First-principles data

According to MACE-MPA-0 (machine-learned potential), NaVCl3 (P63/mmc) (remark: not the ground state) has a volume per atom of 24.3 Å3/atom.